First-principles data

According to DD-PBE0 on HSE06 geometries, Ge on Al's site next to a vacancy of N in wurtzite AlN in P63mc (charge +1, spin 1/2, about Cs symmetry, nucleus: Al with 4 N at 1.88 to 1.90 Å, 6.17 Å from the atom with the most spin, mean of 2 alike) (remark: the isotropic part lacks core polarization) has an isotropic hyperfine parameter a for ²⁷Al of 11.3 MHz and a ²⁷Al anisotropic hyperfine constant b (A∥ = a + 2b) of 1.32 MHz.

At the DD-PBE0 on HSE06 geometries level, a Hf–vacancy defect pair (Hf_Al–V_O) in theta-Al2O3 in C2/m, monoclinic (charge 0, spin 1/2, on the Al site with 6 O at a mean 1.93 Å and the O site with 3 Al at a mean 1.79 Å, about Cs symmetry, nucleus: Al with 4 O at 1.74 to 1.80 Å, 5.07 Å from the atom with the most spin, mean of 2 alike) (remark: the isotropic part lacks core polarization) shows an isotropic hyperfine parameter a for ²⁷Al of 13.0 MHz and a ²⁷Al anisotropic hyperfine constant b (A∥ = a + 2b) of 1.00 MHz.